{"compound": "La3Mn4Ni9B2", "space_group": "P6/mmm", "method": "DFT (PBE)", "magnetization M [μB/atom]": 0.83}
{"compound": "CaGd3Si8", "space_group": "R32", "method": "PBE+U", "magnetization M [μB/atom]": 1.91}